Computed values

Calculations on r-BN (space group R3m) with r²SCAN yield a bulk modulus of 131 GPa. In the lab, BN (R3m) shows a bulk modulus of 33.4 GPa (rhombohedral, energy-dispersive XRD).
Calculations on ordered Ta7Te5.5Se7.5 (space group #146) with r²SCAN yield a bulk modulus of 53 GPa.
Calculations on CaCN2 (space group R-3m) with r2SCAN+rVV10 yield a bulk modulus of 78 GPa.
With r2SCAN+rVV10, we obtain for Bi15RuLa32Sb15Te (space group #221) a bulk modulus of 56 GPa.
With r²SCAN, we obtain for Sc3B2CHF (space group P3m1) a bulk modulus of 126 GPa.
Calculations on KAgTeS3 (space group P21/c) with r2SCAN+rVV10 yield a bulk modulus of 21 GPa.
Calculations on Pt6LaSrP2 (space group #99) with r²SCAN yield a bulk modulus of 156 GPa.
With r²SCAN, we obtain for IrNaS2 (space group #164) a bulk modulus of 81 GPa.
With r²SCAN, we obtain for MoCa2TeO8 (space group #3) a bulk modulus of 96 GPa.
With r²SCAN, we obtain for W12Nb4Ta10CsS4 (space group #123) a bulk modulus of 121 GPa.
With r²SCAN, we obtain for Pt3Ni2V4 (space group #71) a bulk modulus of 215 GPa.
With r²SCAN, we obtain for LaSiAsO6 (space group P312) a bulk modulus of 180 GPa.